Calculated properties

Q: What does PBEsol ΔSCF on r²SCAN+rVV10 geometries give for a surface Pt atom (bonded to 9 Pt, and to C and O of the adsorbate; 0.4 Å above the adsorbate-free surface's top heavy atom) beside the adsorbed product of the step OMe* → O* + CH3* (earlier: OMe is adsorbed alone) on bare Pt(111) (coverage 0.94 per nm²) (remark: the program warned about the relaxation's electronic state; the product may have lower forms)?
A: The EB(Pt 4f7/2) (EF = 0, calibrated to one experimental line) is 71.64 eV and the platinum 4f7/2 core-electron binding energy shift (ΔCEBE) from the same level in the substrate is 0.58 eV.